DFT results

* 10^15.2 cm⁻³ Cd-doped InSe from growth at 300 °C and anion share 1: HSE06 defect energies with PBEsol spin-orbit shift acceptor transition level relative to the VBM 0.137 eV